DFT results

the aqueous cleavage of the In-As bond of In(OH)2(H2O)-AsH2 (a cluster model of InAs) by HF2⁻, 3 further explicit waters, etchant at 1 mol/L, a path on which the metal first binds the new group by ωB97M-V/SMD//B3LYP-D4 (remark: this method missed its lab check; the vibrations don't confirm a saddle; includes the metal's uptake of water; the metal may hold too few waters) -> ΔE_elec of TS4 (In–As cleavage) vs. separated reactants -50.8 kJ/mol
the aqueous cleavage of the Si-Si bond of SiH2F-SiH3 (a cluster model of silicon) by NH2O⁻, 3 further explicit waters, etchant at 1 mol/L, associative path by ωB97M-V/SMD//B3LYP-D4 (remark: this method missed its lab check) -> electronic energy of the fourth saddle point (hydrogen transfer) measured from the separated-reactant limit -57.6 kJ/mol, electronic energy ΔE of the product complex referenced to the free reactants -206.0 kJ/mol